Computed values

non-crystalline In–Ga–Zn oxide with [In]:[Ga]:[Zn] = 3:2:1, In atom (bonded to 6 O; 3.29 Å from the defect) at an O vacancy (charge +2; the missing O was bonded to 1 In and 2 Ga; nearest metals Ga at 1.9 Å, Ga at 2.1 Å, In at 2.1 Å, In at 3.3 Å and Ga at 3.5 Å) by r2SCAN (remark: not checked against measurements; a learned potential made the glass; includes a lasting rearrangement of the glass; without the cell's charged background, about 0.2 eV higher per unit of positive charge; with the core hole its sign may differ) → initial-state In 1s binding-energy shift (relative to its element's mean in the defect-free film) 0.18 eV, initial-state In 1s binding-energy shift (relative to the same atom without the defect) 0.21 eV
non-crystalline In–Ga–Zn oxide with [In]:[Ga]:[Zn] = 10:1:1, In atom (neighbours O at 2.09, 2.15, 2.16 and 2.21 Å; H at 1.74 Å; nearest metal Zn at 3.12 Å; 1.74 Å from the defect) at an O vacancy holding one H (charge -1; as H on metal; the missing O was bonded to 4 In; nearest metals In at 2.0 Å, In at 2.0 Å, In at 2.5 Å, In at 2.5 Å and Zn at 3.4 Å) by r2SCAN (remark: not checked against measurements; a learned potential made the glass; it may ionize in a larger cell; metals trap two of the electrons, and in HSE06 such forms are almost never as stable as charge +1; without the cell's charged background, about 0.2 eV higher per unit of positive charge; with the core hole its sign may differ) → initial-state In 1s binding-energy shift (relative to its element's mean in the defect-free film) -0.20 eV, initial-state In 1s binding-energy shift (relative to the same atom without the defect) -0.55 eV
non-crystalline In–Ga–Zn oxide with [In]:[Ga]:[Zn] = 2:3:1, In atom (with a share of the trapped electrons; neighbours O at 2.11, 2.21, 2.23, 2.37 and 2.38 Å; nearest metal In at 2.80 Å; 4.42 Å from the defect) at an O vacancy holding one H (charge -1; as H on metal; the missing O was bonded to 3 In and 1 Ga; nearest metals Ga at 2.0 Å, In at 2.3 Å, In at 2.3 Å, In at 2.4 Å and Ga at 2.8 Å) by r2SCAN (remark: not checked against measurements; a learned potential made the glass; it may ionize in a larger cell; metals trap two of the electrons, and in HSE06 such forms are almost never as stable as charge +1; includes a lasting rearrangement of the glass; without the cell's charged background, about 0.2 eV higher per unit of positive charge; with the core hole its sign may differ) → initial-state In 1s binding-energy shift (relative to its element's mean in the defect-free film) -0.18 eV, initial-state In 1s binding-energy shift (relative to the same atom without the defect) -0.21 eV
amorphous indium zinc oxide with an atomic In:Zn ratio of 2:1, In atom (bonded to 5 O and 1 H; to 6 O without the defect; 2.26 Å from the defect) at an O vacancy holding two H (charge 0; as two H on metals; the missing O was bonded to 4 In; nearest metals In at 2.1 Å, In at 2.3 Å, In at 2.4 Å, In at 2.8 Å and Zn at 3.7 Å) by r2SCAN (remark: not checked against measurements; a learned potential made the glass; with the core hole its sign may differ) → initial-state In 1s binding-energy shift (relative to its element's mean in the defect-free film) 0.26 eV, initial-state In 1s binding-energy shift (relative to the same atom without the defect) 0.23 eV
amorphous indium zinc oxide with an atomic In:Zn ratio of 1:1, In atom (with a share of the trapped electrons; neighbours O at 2.18, 2.23, 2.25 and 2.60 Å; nearest metal In at 3.07 Å; 1.58 Å from the defect) at an O vacancy with one H 2.2 Å away (charge -1; as H on metal; the missing O was bonded to 2 In and 1 Zn; the metals nearest to the vacant site are In at 1.6 Å, In at 1.8 Å, Zn at 2.3 Å, In at 3.2 Å and In at 3.3 Å) by r2SCAN (remark: not checked against measurements; a learned potential made the glass; the structure isn't a minimum in HSE06; it may ionize in a larger cell; metals trap two of the electrons, and in HSE06 such forms are almost never as stable as charge +1; without the cell's charged background, about 0.2 eV higher per unit of positive charge; with the core hole its sign may differ) → initial-state In 1s binding-energy shift (relative to its element's mean in the defect-free film) 0.32 eV, initial-state In 1s binding-energy shift (relative to the same atom without the defect) 0.30 eV
amorphous In-Ga-Zn oxide (In:Ga:Zn = 4:1:1), In atom (bonded to 6 O; 3.36 Å from the defect) at an O vacancy holding two H (charge 0; as two H on metals; the missing O was bonded to 3 In and 1 Zn; nearest metals In at 2.2 Å, Zn at 2.2 Å, In at 2.3 Å, In at 2.5 Å and Ga at 3.2 Å) by r2SCAN (remark: not checked against measurements; a learned potential made the glass; with the core hole its sign may differ) → initial-state In 1s binding-energy shift (relative to its element's mean in the defect-free film) -0.55 eV, initial-state In 1s binding-energy shift (relative to the same atom without the defect) 0.03 eV
non-crystalline In–Ga–Zn oxide with [In]:[Ga]:[Zn] = 2:1:3, In atom (bonded to 5 O and 1 H; to 6 O without the defect; 2.23 Å from the defect) at an O vacancy holding one H (charge +1; as H on metal; the missing O was bonded to 1 In, 1 Ga and 2 Zn; nearest metals Zn at 1.8 Å, Zn at 1.9 Å, In at 2.2 Å, Ga at 2.3 Å and Zn at 3.4 Å) by r2SCAN (remark: not checked against measurements; a learned potential made the glass; without the cell's charged background, about 0.2 eV higher per unit of positive charge; with the core hole its sign may differ) → initial-state In 1s binding-energy shift (relative to its element's mean in the defect-free film) -0.20 eV, initial-state In 1s binding-energy shift (relative to the same atom without the defect) 0.56 eV
amorphous indium zinc oxide with an atomic In:Zn ratio of 5:1, In atom (bonded to 6 O; 2.51 Å from the defect) at interstitial H (charge -1; as H on metal; nearest metals In at 1.8 Å, In at 2.3 Å, In at 2.5 Å, In at 3.1 Å and In at 3.1 Å) by r2SCAN (remark: not checked against measurements; a learned potential made the glass; usually not the lowest form at this charge; includes a lasting rearrangement of the glass; without the cell's charged background, about 0.2 eV higher per unit of positive charge; with the core hole its sign may differ) → initial-state In 1s binding-energy shift (relative to its element's mean in the defect-free film) -0.10 eV, initial-state In 1s binding-energy shift (relative to the same atom without the defect) -0.28 eV
amorphous indium gallium oxide with an atomic In:Ga ratio of 1:1, In atom (bonded to 5 O; 2.54 Å from the defect) at interstitial H (charge -1; as a hydroxyl; nearest metals Ga at 2.5 Å, In at 2.5 Å, In at 2.7 Å, In at 2.7 Å and In at 2.8 Å) by r2SCAN (remark: not checked against measurements; a learned potential made the glass; it may ionize in a larger cell; metals trap two of the electrons, and in HSE06 such forms are almost never as stable as charge +1; includes a lasting rearrangement of the glass; without the cell's charged background, about 0.2 eV higher per unit of positive charge; with the core hole its sign may differ) → initial-state In 1s binding-energy shift (relative to its element's mean in the defect-free film) 0.06 eV, initial-state In 1s binding-energy shift (relative to the same atom without the defect) 0.36 eV
amorphous indium gallium oxide with an atomic In:Ga ratio of 3:1, In atom (bonded to 6 O; 3.77 Å from the defect) at an O vacancy holding one H (charge +1; as H on metal; the missing O was bonded to 3 In and 1 Ga; nearest metals In at 2.0 Å, In at 2.4 Å, Ga at 2.5 Å, In at 2.6 Å and In at 2.8 Å) by r2SCAN (remark: not checked against measurements; a learned potential made the glass; includes a lasting rearrangement of the glass; without the cell's charged background, about 0.2 eV higher per unit of positive charge; with the core hole its sign may differ) → initial-state In 1s binding-energy shift (relative to its element's mean in the defect-free film) 0.14 eV, initial-state In 1s binding-energy shift (relative to the same atom without the defect) -0.06 eV
amorphous In-Ga oxide (In:Ga = 2:1), In atom (bonded to 7 O; 3.61 Å from the defect) at interstitial H (charge -1; as H on metal; nearest metals Ga at 1.7 Å, In at 2.2 Å, In at 2.8 Å, Ga at 2.9 Å and Ga at 3.1 Å) by r2SCAN (remark: not checked against measurements; a learned potential made the glass; the structure isn't a minimum in HSE06; usually not the lowest form at this charge; without the cell's charged background, about 0.2 eV higher per unit of positive charge; with the core hole its sign may differ) → initial-state In 1s binding-energy shift (relative to its element's mean in the defect-free film) 0.31 eV, initial-state In 1s binding-energy shift (relative to the same atom without the defect) 0.03 eV
non-crystalline In–Ga–Zn oxide with [In]:[Ga]:[Zn] = 5:1:6, In atom (bonded to 5 O; 3.73 Å from the defect) at an O vacancy holding one H (charge +1; as H on metal; the missing O was bonded to 2 In and 2 Zn; nearest metals Zn at 2.0 Å, In at 2.1 Å, In at 2.1 Å, Ga at 3.7 Å and Ga at 3.7 Å) by r2SCAN (remark: not checked against measurements; a learned potential made the glass; includes a lasting rearrangement of the glass; without the cell's charged background, about 0.2 eV higher per unit of positive charge; with the core hole its sign may differ) → initial-state In 1s binding-energy shift (relative to its element's mean in the defect-free film) 0.10 eV, initial-state In 1s binding-energy shift (relative to the same atom without the defect) -0.13 eV
amorphous In-Ga-Zn oxide (In:Ga:Zn = 1:4:1), In atom (with a share of the trapped electrons; neighbours O at 2.10, 2.14, 2.25, 2.34 and 2.59 Å; nearest metal Ga at 2.91 Å; 1.86 Å from the defect) at an O vacancy with one H 2.6 Å away (charge -1; as H on metal; the missing O was bonded to 1 In and 2 Ga; the metals nearest to the vacant site are Ga at 1.4 Å, In at 1.9 Å, Ga at 2.1 Å, Zn at 3.1 Å and Ga at 3.4 Å) by r2SCAN (remark: not checked against measurements; a learned potential made the glass; metals trap two of the electrons, and in HSE06 such forms are almost never as stable as charge +1; without the cell's charged background, about 0.2 eV higher per unit of positive charge; with the core hole its sign may differ) → initial-state In 1s binding-energy shift (relative to its element's mean in the defect-free film) 0.05 eV, initial-state In 1s binding-energy shift (relative to the same atom without the defect) -0.10 eV
amorphous In-Ga-Zn oxide (In:Ga:Zn = 3:1:2), In atom (bonded to 6 O; to 5 O without the defect; 2.98 Å from the defect) at an O vacancy (charge +2; the missing O was bonded to 2 In and 1 Zn; nearest metals Zn at 2.2 Å, In at 2.3 Å, In at 2.4 Å, Zn at 2.7 Å and In at 3.0 Å) by r2SCAN (remark: not checked against measurements; a learned potential made the glass; includes a lasting rearrangement of the glass; without the cell's charged background, about 0.2 eV higher per unit of positive charge; with the core hole its sign may differ) → initial-state In 1s binding-energy shift (relative to its element's mean in the defect-free film) 0.32 eV, initial-state In 1s binding-energy shift (relative to the same atom without the defect) -0.07 eV
amorphous In-Ga-Zn oxide (In:Ga:Zn = 1:1:2), In atom (bonded to 6 O; 3.74 Å from the defect) at an O vacancy holding two H (charge +2; as one H on metal and a hydroxyl; the missing O was bonded to 1 In, 1 Ga and 2 Zn; nearest metals Zn at 2.0 Å, Zn at 2.0 Å, In at 2.2 Å, Ga at 2.4 Å and Zn at 3.4 Å) by r2SCAN (remark: not checked against measurements; a learned potential made the glass; without the cell's charged background, about 0.2 eV higher per unit of positive charge; with the core hole its sign may differ) → initial-state In 1s binding-energy shift (relative to its element's mean in the defect-free film) 0.19 eV, initial-state In 1s binding-energy shift (relative to the same atom without the defect) 0.34 eV
glassy In$_{2}$O$_{3}$, In atom (bonded to 5 O; to 6 O without the defect; 2.55 Å from the defect) at interstitial H (charge +1; as a hydroxyl; nearest metals In at 2.6 Å, In at 2.6 Å, In at 2.6 Å, In at 2.7 Å and In at 2.8 Å) by r2SCAN (remark: not checked against measurements; a learned potential made the glass; without the cell's charged background, about 0.2 eV higher per unit of positive charge; with the core hole its sign may differ) → initial-state In 1s binding-energy shift (relative to its element's mean in the defect-free film) 0.49 eV, initial-state In 1s binding-energy shift (relative to the same atom without the defect) 0.36 eV
amorphous indium zinc oxide with an atomic In:Zn ratio of 1:2, In atom (bonded to 5 O; 3.26 Å from the defect) at an O vacancy (charge 0; the missing O was bonded to 1 In and 3 Zn; nearest metals Zn at 1.6 Å, In at 1.6 Å, Zn at 2.2 Å, Zn at 2.8 Å and In at 3.3 Å) by r2SCAN (remark: not checked against measurements; a learned potential made the glass; it may ionize in a larger cell; with the core hole its sign may differ) → initial-state In 1s binding-energy shift (relative to its element's mean in the defect-free film) 0.19 eV, initial-state In 1s binding-energy shift (relative to the same atom without the defect) 0.04 eV
non-crystalline In–Ga–Zn oxide with [In]:[Ga]:[Zn] = 3:1:1, In atom (bonded to 7 O; 3.98 Å from the defect) at an O vacancy holding one H (charge -1; as H on metal; the missing O was bonded to 2 In and 2 Zn; nearest metals Zn at 1.9 Å, In at 2.2 Å, In at 2.3 Å, Zn at 2.3 Å and Zn at 3.0 Å) by r2SCAN (remark: not checked against measurements; a learned potential made the glass; it may ionize in a larger cell; metals trap two of the electrons, and in HSE06 such forms are almost never as stable as charge +1; without the cell's charged background, about 0.2 eV higher per unit of positive charge; with the core hole its sign may differ) → initial-state In 1s binding-energy shift (relative to its element's mean in the defect-free film) 0.26 eV, initial-state In 1s binding-energy shift (relative to the same atom without the defect) 0.02 eV
non-crystalline In–Ga–Zn oxide with [In]:[Ga]:[Zn] = 2:1:2, In atom (bonded to 5 O and 1 H; to 6 O without the defect; 2.04 Å from the defect) at an O vacancy holding one H (charge -1; as H on metal; the missing O was bonded to 3 In and 1 Zn; nearest metals In at 1.8 Å, In at 2.2 Å, Zn at 2.2 Å, In at 2.3 Å and Zn at 3.7 Å) by r2SCAN (remark: not checked against measurements; a learned potential made the glass; it may ionize in a larger cell; metals trap two of the electrons, and in HSE06 such forms are almost never as stable as charge +1; without the cell's charged background, about 0.2 eV higher per unit of positive charge; with the core hole its sign may differ) → initial-state In 1s binding-energy shift (relative to its element's mean in the defect-free film) -0.04 eV, initial-state In 1s binding-energy shift (relative to the same atom without the defect) 0.27 eV
non-crystalline In–Ga–Zn oxide with [In]:[Ga]:[Zn] = 1:1:4, In atom (with a share of the trapped electrons; neighbours O at 2.04, 2.10 and 2.16 Å; nearest metal In at 2.77 Å; 2.69 Å from the defect) at interstitial H (charge -1; as a hydroxyl; nearest metals Zn at 2.5 Å, Zn at 2.5 Å, In at 2.7 Å, Zn at 2.7 Å and Zn at 2.8 Å) by r2SCAN (remark: not checked against measurements; a learned potential made the glass; metals trap two of the electrons, and in HSE06 such forms are almost never as stable as charge +1; includes a lasting rearrangement of the glass; without the cell's charged background, about 0.2 eV higher per unit of positive charge; with the core hole its sign may differ) → initial-state In 1s binding-energy shift (relative to its element's mean in the defect-free film) 0.21 eV, initial-state In 1s binding-energy shift (relative to the same atom without the defect) 0.07 eV
non-crystalline In–Ga–Zn oxide with [In]:[Ga]:[Zn] = 1:2:1, In atom (bonded to 6 O; 3.63 Å from the defect) at an O vacancy with one H 2.4 Å away (charge -1; as H on metal; the missing O was bonded to 3 Ga; the metals nearest to the vacant site are Ga at 1.4 Å, Zn at 2.0 Å, Ga at 2.3 Å, Zn at 3.0 Å and Ga at 3.2 Å) by r2SCAN (remark: not checked against measurements; a learned potential made the glass; metals trap two of the electrons, and in HSE06 such forms are almost never as stable as charge +1; without the cell's charged background, about 0.2 eV higher per unit of positive charge; with the core hole its sign may differ) → initial-state In 1s binding-energy shift (relative to its element's mean in the defect-free film) 0.19 eV, initial-state In 1s binding-energy shift (relative to the same atom without the defect) 0.07 eV
amorphous In-Zn oxide (In:Zn = 1:3), In atom (bonded to 5 O; 3.26 Å from the defect) at an O vacancy (charge +2; the missing O was bonded to 1 In and 3 Zn; nearest metals Zn at 2.1 Å, Zn at 2.1 Å, In at 2.5 Å, Zn at 2.8 Å and In at 3.3 Å) by r2SCAN (remark: not checked against measurements; a learned potential made the glass; without the cell's charged background, about 0.2 eV higher per unit of positive charge; with the core hole its sign may differ) → initial-state In 1s binding-energy shift (relative to its element's mean in the defect-free film) 0.14 eV, initial-state In 1s binding-energy shift (relative to the same atom without the defect) 0.05 eV
non-crystalline In–Ga–Zn oxide with [In]:[Ga]:[Zn] = 5:1:3, In atom (with a share of the trapped electrons; neighbours O at 2.13, 2.17, 2.31 and 2.51 Å; nearest metal In at 2.84 Å; 1.59 Å from the defect) at an O vacancy holding one H (charge -1; as H on metal; the missing O was bonded to 2 In and 2 Zn; nearest metals In at 1.6 Å, In at 2.0 Å, Zn at 2.1 Å, Zn at 3.2 Å and Zn at 3.5 Å) by r2SCAN (remark: not checked against measurements; a learned potential made the glass; metals trap two of the electrons, and in HSE06 such forms are almost never as stable as charge +1; without the cell's charged background, about 0.2 eV higher per unit of positive charge; with the core hole its sign may differ) → initial-state In 1s binding-energy shift (relative to its element's mean in the defect-free film) 0.61 eV, initial-state In 1s binding-energy shift (relative to the same atom without the defect) 0.23 eV
low-density a-InGaZnO$_{4}$ model with ρ = 5.24 g·cm⁻³, In atom (bonded to 6 O; to 7 O without the defect; 2.47 Å from the defect) at an O vacancy (charge +2; the missing O was bonded to 1 In, 1 Ga and 1 Zn; nearest metals Ga at 2.4 Å, In at 2.5 Å, Zn at 2.6 Å, Ga at 2.8 Å and Zn at 3.3 Å) by r2SCAN (remark: not checked against measurements; a learned potential made the glass; without the cell's charged background, about 0.2 eV higher per unit of positive charge; with the core hole its sign may differ) → initial-state In 1s binding-energy shift (relative to its element's mean in the defect-free film) 0.28 eV, initial-state In 1s binding-energy shift (relative to the same atom without the defect) 0.45 eV
amorphous indium gallium oxide with an atomic In:Ga ratio of 1:2, In atom (neighbours O at 2.12, 2.15, 2.17, 2.19, 2.29 and 2.31 Å; nearest metal Ga at 3.15 Å), sample 3, generated by quenching, no defect introduced by r2SCAN (remark: not checked against measurements; a learned potential made the glass) → initial-state In 1s binding-energy shift (relative to its element's mean in the defect-free film) 0.24 eV
non-crystalline In–Ga–Zn oxide with [In]:[Ga]:[Zn] = 1:3:2, In atom (neighbours O at 2.03, 2.14, 2.16, 2.23 and 2.24 Å; nearest metal Ga at 2.95 Å; 2.18 Å from the defect) at an O vacancy (charge +2; the missing O was bonded to 2 In and 1 Ga; nearest metals In at 2.2 Å, Ga at 2.8 Å, In at 3.0 Å, Zn at 3.2 Å and Ga at 3.3 Å) by r2SCAN (remark: not checked against measurements; a learned potential made the glass; without the cell's charged background, about 0.2 eV higher per unit of positive charge; with the core hole its sign may differ) → initial-state In 1s binding-energy shift (relative to its element's mean in the defect-free film) 0.78 eV, initial-state In 1s binding-energy shift (relative to the same atom without the defect) 0.86 eV